First-principles data

Sb2TeSe2 [Pnma]
functional: r2SCAN+rVV10
ρ_calc: 5.97 g/cm³
energy relative to the most stable decomposition products: 25 meV/atom
cohesive energy of the solid: 2.90 eV per atom

double perovskite MnNiBi2O6 [P21/c]
functional: r2SCAN+U
ρ_calc: 8.99 g/cm³

CdZnSb4 [F222]
functional: r2SCAN+rVV10
ρ_calc: 6.28 g/cm³
energy relative to the most stable decomposition products: 45 meV/atom
cohesive energy of the solid: 2.36 eV per atom

La2O5C [Cmcm]
functional: r2SCAN
ρ_calc: 5.33 g/cm³
energy relative to the most stable decomposition products: 22 meV/atom
cohesive energy of the solid: 6.74 eV per atom

KPo4Te3 [P4/mmm]
functional: r2SCAN+rVV10
ρ_calc: 7.34 g/cm³
cohesive energy of the solid: 2.47 eV per atom
N(E_F): 0.462 per eV per atom

ThTeSe2 [Cmcm]
functional: vdW-DF-cx
ρ_calc: 8.15 g/cm³
energy relative to the most stable decomposition products: 109 meV/atom
N(E_F): 0.35 per eV per atom

Ba-Mg-Be compound BaMgBe4 [P6/mmm], spin-restricted
functional: r2SCAN
ρ_calc: 3.08 g/cm³
cohesive energy of the solid: 2.86 eV per atom
N(E_F): 0.43 per eV per atom

gallium germanide GaGe [Cmcm]
functional: r2SCAN
ρ_calc: 5.63 g/cm³
energy relative to the most stable decomposition products: 212 meV/atom
cohesive energy of the solid: 3.15 eV per atom
N(E_F): 0.35 per eV per atom

scandium aluminum boride ScAl2B6 [P6/mmm]
functional: r2SCAN
ρ_calc: 3.39 g/cm³
energy relative to the most stable decomposition products: 35 meV/atom
cohesive energy of the solid: 5.72 eV per atom
N(E_F): 0.16 per eV per atom

zinc gold tin sulfide ZnAu2SnS4 [C2/m]
functional: r2SCAN
ρ_calc: 6.68 g/cm³
energy relative to the most stable decomposition products: 63 meV/atom
cohesive energy of the solid: 3.33 eV per atom

LiTiNbO5 [I4/m]
functional: r2SCAN
ρ_calc: 3.85 g/cm³
energy relative to the most stable decomposition products: 78 meV/atom
cohesive energy of the solid: 6.28 eV per atom

mercury gallium telluride HgGa2Te2 [P-6m2]
functional: r2SCAN
ρ_calc: 6.00 g/cm³
energy relative to the most stable decomposition products: 40 meV/atom
cohesive energy of the solid: 2.45 eV per atom

Zn5Ga5SbAs4S5 [Pmm2]
functional: r2SCAN
ρ_calc: 4.80 g/cm³
energy relative to the most stable decomposition products: 43 meV/atom
cohesive energy of the solid: 3.17 eV per atom

Al2CO [I-42d]
functional: r2SCAN+rVV10
ρ_calc: 3.06 g/cm³
energy relative to the most stable decomposition products: 108 meV/atom
cohesive energy of the solid: 5.94 eV per atom
measured: Al2CO (wurtzite, P63mc): density 3.09 g/cm³ (X-ray density)

3R-Ta2CS2 [R-3m]
functional: vdW-DF-cx
ρ_calc: 9.28 g/cm³
energy relative to the most stable decomposition products: 17 meV/atom
N(E_F): 0.27 per eV per atom

barium tin phosphide BaSn2P2 [R-3m], spin-restricted
functional: r2SCAN
ρ_calc: 5.20 g/cm³
cohesive energy of the solid: 3.65 eV per atom

Bi5Ge2O12 [C2/m]
functional: r2SCAN
ρ_calc: 8.68 g/cm³
energy relative to the most stable decomposition products: 87 meV/atom
cohesive energy of the solid: 4.19 eV per atom
N(E_F): 0.12 per eV per atom

Zn12N12H24ClF11 [Cm]
functional: r2SCAN
ρ_calc: 2.71 g/cm³
energy relative to the most stable decomposition products: 24 meV/atom
cohesive energy of the solid: 3.36 eV per atom

magnesium antimonide Mg3Sb [Pm-3m], spin-restricted
functional: r2SCAN
ρ_calc: 3.61 g/cm³
cohesive energy of the solid: 2.11 eV per atom
N(E_F): 0.374 per eV per atom

yttrium gallium hydride YGaH [Cmcm]
functional: r2SCAN
ρ_calc: 5.58 g/cm³
energy relative to the most stable decomposition products: 40 meV/atom
cohesive energy of the solid: 3.84 eV per atom
N(E_F): 0.32 per eV per atom

iron silicide FeSi3 [P21/m]
functional: r2SCAN
ρ_calc: 4.27 g/cm³
energy relative to the most stable decomposition products: 127 meV/atom
cohesive energy of the solid: 4.75 eV per atom
N(E_F): 0.13 per eV per atom

OF9P [P1]
functional: r2SCAN+rVV10
ρ_calc: 2.31 g/cm³
cohesive energy of the solid: 2.86 eV per atom

Zr5N4 [P-3m1]
functional: r2SCAN+D4
ρ_calc: 7.06 g/cm³
energy relative to the most stable decomposition products: 20 meV/atom
N(E_F): 0.46 per eV per atom

WNb3PbRbO12 [R3m]
functional: r2SCAN
ρ_calc: 6.24 g/cm³
energy relative to the most stable decomposition products: 84 meV/atom
cohesive energy of the solid: 6.13 eV per atom